Computed values

We ran HSE06 on YIrH6 (R-3m) and found that its theoretical band gap is 2.84 eV.
We ran HSE06 on KTlPb2Br6 (R3) and found that its average volume per atom is 39.2 Å^3/atom.
We ran PET-OMAD-S (machine-learned potential) on CuLaSrS$_{3}$ (Cmcm) and found that its average volume per atom is 22.9 Å^3/atom.
We ran HSE06 on rhombohedral BaBiO3 (R-3) (+2.4% shear strain between [0001] and [11-20]) and found that its shear stress component is 0.843 GPa.